At the RPBE on rescaled rev-vdW-DF2 geometries level, inward hopping of N at the Sc termination of ScSi(010) (axes c < a < b, the most weakly bound atom of an adsorbed layer of 5.2 N atoms/nm² (3 per cell), with the others left on the surface, from its most stable site up to 2.15 Å deep to that 2.15 to 4.3 Å deep) (remark: not checked against measurements; not the effective barrier, as the route passes a lower minimum that would trap the atom) shows an energy of the saddle point relative to the starting site (without zero-point energy) of 0.61 eV.

According to RPBE on rescaled rev-vdW-DF2 geometries, surfaceward diffusion of H at C49-TiSi2(021) (Si termination) (axes a < c < b, the most weakly bound atom of an adsorbed layer of 9.8 H atoms/nm² (8 per cell), with the others left on the surface, from its most stable site up to 2.37 Å deep to that on the surface) (remark: not checked against measurements; the real surface would probably be partly covered by its own adatoms; metastable, as a structure with another adatom moved lies lower; not the effective barrier, as the route passes a lower minimum that would trap the atom) has an energy of the saddle point relative to the starting site (without zero-point energy) of 0.05 eV.